DFT results

formula  symmetry  system  functional  remark  result  observed
ZrNb$_2$N$_3$  Immm  -  TPSS  -  density of states within about 0.2 eV of the Fermi level 0.341 states/eV per atom  -
AsSbSeTe$_2$  -  free-standing 2D crystal, +3% equibiaxial in-plane strain  DFT-PBE  -  energy relative to the unstrained cell 13.23 meV/atom; mean in-plane stress, positive in tension 2.379 N/m  -
ideal β-cristobalite GeO2  Fd-3m  -  HSE06@PBE  -  theoretical band gap 4.86 eV  GeO2 (rutile, P42/mnm): band gap 4.6 eV
ordered Ga$_{0.5}$Al$_{0.5}$As  Cm  uniaxial [100] strain of +0.8%  DFT-PBEsol  -  longest distance from Al to its first shell of neighbours 2.470 Å; mean transverse strain -0.173 %  -
NaBiTi$_2$O$_6$  P4/mmm  -  DFT-r2SCAN  doubtful  mean electron effective mass 0.73 m_e  -
TiBiFe2O6  R3  +3% biaxial strain in the (0001) plane  DFT-r2SCAN  -  largest spin moment on one atom 3.871 μB  -
Hf$_5$GaSn$_3$  P6$_3$/mcm  -  DFT-r2SCAN  -  density of states within about 0.4 eV of the Fermi level 0.507 states/eV per atom  -
Co$_{11}$Pd$_3$  P3m1  (0001) in-plane biaxial strain of +2.4%  DFT-PBEsol  -  lattice constant a 2.618 Å; lattice constant c 28.02 Å; density 9.664 g/cm³; mean distance to the nearest neighbour 2.454 Å; shortest distance from Co to its first shell of neighbours 2.390 Å; longest distance from Co to its first shell of neighbours 2.626 Å  -
TiNi2Al3  P-3m1  -  DFT-PBE  -  density of states within about 0.2 eV of the Fermi level 0.825 states/eV per atom  -
calcite-type ScBO3  R-3c  +2.4% biaxial strain in the (0001) plane  DFT (LDA)  -  theoretical smallest direct gap 3.878 eV  -
Fe2Co3Au3  P-4m2  -  RPBE  doubtful: it includes the strain energy of another functional's geometry  formation energy 0.15 eV/atom  -
Na$_8$Ag$_6$Fe$_2$O$_9$  P-3  -  PBE+U  -  lattice constant a 6.582 Å; lattice constant c 10.10 Å  -
ordered Mg$_{0.375}$Cd$_{0.125}$Zn$_{0.5}$O  Pm  uniaxial [001] strain of -1%  SevenNet-l3i5 (machine-learned potential)  -  energy relative to the unstrained cell 0.570 meV/atom; uniaxial stress, positive in tension -1.413 GPa  -
anti-PbCl2-type Cs$_2$Se  -  Pnma symmetry before optimization  HSE06@PBE  -  theoretical band gap 2.76 eV  -
SnRuAs$_2$  R3m  under 0.5 GPa  DFT-PBE  -  density of states within about 0.2 eV of the Fermi level 0.643 states/eV per atom; mean Fermi velocity 4.521 10⁵ m/s  -
MoNb  P4/mmm  -  DFT (LDA)  doubtful  density of states within about 0.2 eV of the Fermi level 0.620 states/eV per atom; mean Fermi velocity 7.598 10⁵ m/s  -